{"formula": "the aqueous equilibrium [Ce(H2O)8]³⁺ + C2H4O7P2⁴⁻ ⇌ [Ce(C2H5O7P2)(OH)(H2O)5]⁻ + 2 H2O", "case": "ligand, in any protonation state: 1-hydroxyethane-1,1-diphosphonate", "xc": "r2SCAN-D4/SMD//B3LYP-D4 with no outer waters", "remark": "the same calculation in ωB97M-V/SMD missed its lab check; the method's mean absolute error on like measurements is 8.8 log units; Ce's f orbital was held fixed, which can move it by several kJ/mol", "log₁₀ K_bind (25 °C)": 30.5}
{"formula": "gas-phase dissociative attachment (e + Zn(SiH3)2 → SiH3 + Zn(SiH3)⁻)", "xc": "B2GP-PLYP-D3(BJ)//ωB97X-D3(BJ)", "remark": "not checked against measurements", "thermodynamic threshold (T = 0 K) [eV]": 1.57}
{"formula": "OH-terminated amorphous HfO2 (6.7 OH nm⁻²)", "case": "reaction Hf(NMe2)4 → HfC8H24N4(H)* (in which the surface's O-H bond parts, with what it took from the surface in brackets; Hf(NMe2)4 = tetrakis(dimethylamido)hafnium) at a full inhibitor layer of chlorotrimethylsilane (bound by SiMe3Cl + H* → SiC3H9* + HCl; 2.5 per nm²), less one molecule per cell,, simulation cell cross-section 1.19 nm²", "xc": "optB88-vdW//r2SCAN+rVV10", "remark": "not checked against measurements; one patch of a glass that a learned potential made", "ETS relative to the separated reactants [eV]": -1.14, "ΔE‡ (from the adsorbed state) [eV]": 0.23, "change in transition-state energy on inhibition, inhibited minus uninhibited, most favourable site on each surface [eV]": 1.14}
{"formula": "a-InGaZnO4 (cooling rate 3 K/ps)", "case": "O atom (bonded to 1 In and 2 Ga; 2.98 Å from the defect) at an O vacancy (charge +2; the missing O was bonded to 1 In, 1 Ga and 2 Zn; nearest metals Zn at 2.1 Å, In at 2.2 Å, Zn at 2.3 Å, Ga at 2.6 Å and Ga at 3.6 Å)", "xc": "r2SCAN meta-GGA", "remark": "such values missed their lab check; a learned potential made the glass; includes a lasting rearrangement of the glass", "¹⁷O quadrupolar coupling constant C_Q [MHz]": 5.89, "asymmetry parameter η of the electric field gradient tensor": 0.63}
{"formula": "β-ZrF4(100) with one added ZrF4 unit", "case": "reaction Zr* + 4 F* + Zn(C2H5)2(g) → ZrF3(C2H5)(g) + ZnF(C2H5)(g) at the added Zr atom (originally bonded to 6 F), 1.54 nm^2 surface supercell", "xc": "HSE06-D3(BJ)//r2SCAN+rVV10", "remark": "r2SCAN+rVV10 missed its lab check on which materials etch", "overall reaction energy per atom removed [eV]": 2.74}
{"formula": "bulk GaAs (F-43m) in which 3.12% of the gallium sites are occupied by germanium (impurity density 6.9×10²⁰ cm⁻³)", "case": "periodic neutral impurities, r2SCAN lattice of the undoped host, spin-orbit coupling neglected", "xc": "r2SCAN meta-GGA", "remark": "not checked against measurements", "conduction band edge shift ΔEc on doping (lowest split level) [eV]": -0.208, "spectral weight of the lowest sublevel of the split CBM [%]": 68, "doping-induced shift of the second-lowest level of the split conduction band edge [eV]": 0.160, "spectral weight (split conduction band edge, 2nd-lowest level) [%]": 30}
{"formula": "gas-phase dissociative ionization e⁻ + CoCp(CO)(PH3) → CoCp(PH3)⁺ + CO + 2 e⁻", "xc": "B2GP-PLYP-D3(BJ)//ωB97X-D3(BJ)", "remark": "not checked against measurements; the double hybrid and the other functionals disagree", "thermodynamic threshold (T = 0 K) [eV]": 9.23}
{"formula": "Zn-Si co-doped wurtzite AlN with 8.33% Zn and 8.33% Si on the cation sites", "case": "(0001) monodomain film, in-plane biaxial strain +2%, a single quasi-random Al40Zn4Si4N48 configuration", "xc": "r2SCAN meta-GGA", "remark": "the same calculation in r2SCAN+rVV10 missed its lab check", "piezoelectric charge constant d33,f of a clamped film, perpendicular to the film plane [pm/V]": 5.35}
{"formula": "Si-doped monoclinic HfO2 (P21/c) with 6.25% of cation sites substituted", "case": "lattice-matched to the polar phase's (111) plane under 0% biaxial strain, own minimum-energy orientation, cation disorder from a single Hf30Si2O64 SQS", "xc": "HSE06 on r2SCAN+rVV10 geometries", "remark": "not checked against measurements; the monoclinic phase is strongly distorted", "highest occupied level relative to that of the polar Pca2_1 film, aligned at the anions [eV]": -0.05, "conduction band minimum relative to that of the polar Pca21 film (aligned at the anions) [eV]": -0.01}
{"formula": "Cu2Al3", "sg": "No. 164", "case": "point defect Cu_{i}, interstitial void site, not a split interstitial, lowest-energy configuration found", "xc": "r2SCAN meta-GGA", "ΔV_rel, 135-site supercell [Å3]": 4.9, "Q_Bader(Cu_i) [e]": -1.31}
{"formula": "alpha-quartz SiO2", "sg": "P3221", "case": "N on O's site next to interstitial Cu, charge +1, spin 1/2, about C1 symmetry", "xc": "PBEsol on HSE06 geometries", "total spin-up minus spin-down population of the Cu atoms [electrons]": 0.49, "total spin-up minus spin-down population of the N atoms [electrons]": 0.30, "total spin-up minus spin-down population of the O atoms [electrons]": 0.19, "total spin-up minus spin-down population of the Si atoms [electrons]": 0.01}
{"formula": "the fourth intermediate in the aqueous cleavage of the Hf-O bond of Hf(OH)3-OZr(OH)3 (a cluster model of doped or mixed HfO2) by H2O2 (keeping its O-O bond)", "case": "3 further explicit waters, etchant at 1 mol/L, a path on which the metal first binds the new group; at this point: with the bond whole and a new group other than water on the metal", "xc": "B3LYP-D4/C-PCM", "r(Hf–O_leaving) [angstrom]": 2.483}
{"formula": "otherwise adsorbate-free Si(001) 2×1 surface with one P atom in the subsurface directly under the adsorption site", "case": "reaction GeH3* → GeH2* + H* (decomposition of an adsorbed fragment; the group's H moves to a surface Si atom that is three or more bonds from its site, and its Ge atom bonds to a surface Si atom that is two bonds from its site) at the two atoms of one dimer (Si-GeH3 and Si-H), periodic surface cell, 2.36 nm²", "xc": "r2SCAN+rVV10", "remark": "a bare dimer is flat rather than buckled in some state", "length of the newly formed H-Si bond in the product [angstrom]": 1.49, "length of the newly formed Ge-Si bond in the product [angstrom]": 2.45}
{"formula": "a-Si2N2O with NH2, OH and NH surface densities of 1.7, 3.4 and 3.4 nm⁻²", "case": "reaction O-H* + SnCl4 → O-SnCl3* + HCl, lateral cell area 1.18 nm², under 10 Pa of gas", "xc": "transition-state theory on ωB97M-V//r2SCAN+rVV10", "remark": "r2SCAN+rVV10 missed its lab check on sticking probabilities; its edge-sharing tetrahedra may be unusually reactive; one patch of a glass that a learned potential made; the slab has a lower form; with estimated vibrations", "Arrhenius activation energy Ea with the adsorbed state as initial state, T = 250 °C [eV]": 0.94, "decadic logarithm of the rate coefficient in s⁻¹ for reaction out of the adsorbed state at 250 °C": 3.5, "base-10 logarithm of the reverse rate coefficient in s⁻¹ at 250 °C": 11.3, "log10 of the reactive uptake coefficient at 250 °C": -3.5}
{"formula": "freestanding corundum-type Al2O3 (α phase, R-3c) nanosheet with (01-12) faces and a thickness of 5 cation layers", "case": "hkl relative to a 4.8 Å × 4.8 Å × 13.0 Å cell, unpassivated", "xc": "r2SCAN+rVV10", "remark": "not checked against measurements", "surface energy per unit area (mean of both faces) [J m-2]": 2.6, "energy relative to the bulk α (corundum, R-3c) phase [meV per cation]": 791.0, "abs. face-to-face vacuum-level offset [eV]": 1.87}
{"formula": "Ni(cyclo[CCHCHCHCH])(NO) adsorbed on Ni/Si-terminated NiSi(111)", "xc": "rev-vdW-DF2", "remark": "some starts fell apart, so it may be short-lived", "adsorbate net charge from Bader charge analysis [e]": -2.67, "ΔΦ (after minus before adsorption) at one adsorbate per 1.16 nm² [eV]": -0.50, "highest harmonic vibrational frequency of the adsorbate [1/cm]": 3153}
{"formula": "gaseous Au(PMe3)", "case": "name: (trimethylphosphine)gold", "xc": "B2GP-PLYP-D3(BJ)//ωB97X-D3(BJ)", "remark": "not checked against measurements", "vertical ionization energy [eV]": 5.77, "IE_ad [eV]": 5.55, "adiabatic electron affinity EA_ad (anion fragments into a weakly bound complex) [eV]": 1.15, "anion vertical detachment energy (anion consists of loosely bound fragments) [eV]": 2.41}
{"formula": "H-passivated Si(111)", "case": "reaction Si2H6(g) + H* → SiH3* + SiH4(g) (exchange with a surface group; the molecule's Si atom gives one of its own H atoms to the leaving group, and takes the surface's) at a surface Si atom, periodic surface cell, 1.15 nm²", "xc": "HSE06-D3(BJ)//r2SCAN+rVV10", "remark": "not checked against measurements", "adsorption energy before reaction (negative if bound) [eV]": -0.35, "net reaction energy including product desorption, from separated reactants to separated products [eV]": -0.41, "E_rxn with the gaseous product still adsorbed, relative to the separated reactants [eV]": -0.61, "energy cost of desorbing the gaseous product from the surface [eV]": 0.20}
{"formula": "bare RuAl(110)", "case": "surface Ru atom (bonded to 6 Al and 4 Ru, and to N of the adsorbate; 0.2 Å above the adsorbate-free surface's top heavy atom) beside reacted Co(CO)3(NO) (split into C2CoNO3 (on Al and Ru) and CO (on Ru)), coverage 1.00 per nm²", "xc": "r2SCAN on r2SCAN+rVV10 geometries", "remark": "other products may be lower", "initial-state Bader charge of Ru (no core hole) [e]": -1.15, "q_Bader(Ru) with the core hole (hole charge included) [e]": -1.11}
{"formula": "N2H4 adsorbate on Mo(111)", "xc": "optB88-vdW//rev-vdW-DF2", "remark": "the same calculation in rev-vdW-DF2 missed its lab check on binding energies", "adsorption free energy in the harmonic approximation at 200 °C and 10 Pa [eV]": -0.20, "adsorption free energy in the harmonic approximation at 300 °C and 10 Pa [eV]": 0.05, "adsorption free energy in the harmonic approximation at 400 °C and 10 Pa [eV]": 0.30}
{"formula": "4H-SiC", "case": "(N_{C} + O_{i}) complex, 4H polytype, charge +1, on the C site with 4 Si at 1.88 to 1.90 Å, atom: O with 1 C at 1.42 Å and 1 Si at 1.59 Å, part of the defect", "xc": "PBEsol ΔSCF on r2SCAN geometries", "remark": "such values missed their lab check", "O 1s binding energy minus that of oxygen substituting for carbon in charge state +2 [eV]": -1.27}
{"formula": "monoclinic P21/c HfO2 with 3.12% cation-site Ca doping and 1.56% of O sites vacant for charge compensation", "case": "lattice-matched to the polar phase's (001) plane under -2% biaxial strain, own minimum-energy orientation, cation disorder from a single Hf31CaO63 SQS", "xc": "r2SCAN+rVV10", "Ca effective coordination number": 5.8, "average length of bonds to Ca [angstrom]": 2.245, "Hf effective coordination number": 6.6, "average length of bonds to Hf [angstrom]": 2.105, "O effective coordination number": 3.4, "average length of bonds to O [angstrom]": 2.107}
{"formula": "zinc-blende InP", "sg": "F-43m", "case": "As on In's site, charge 0, atom: P with 1 As at 2.51 Å and 3 In at 2.57 Å, 2.5 Å from the defect", "xc": "r2SCAN ΔSCF", "remark": "such values missed their lab check, which had only other elements; one k-point can split like atoms by about 0.3 eV", "P 2p core-level shift relative to the perfect crystal [eV]": 0.03, "P 2p BE shift due to initial-state effects, relative to the perfect lattice [eV]": 0.28, "final-state contribution to the P 2p core-level shift relative to the perfect crystal [eV]": -0.25}
{"formula": "gas-phase reaction In(hfac) → In + hfac", "case": "hfac: hexafluoroacetylacetonato", "xc": "r2SCAN-D4//PBE0-D3(BJ)", "remark": "not checked against measurements; spin-orbit coupling is treated only roughly", "ΔH_diss(298 K) of the bond [kJ mol⁻¹]": 412.8}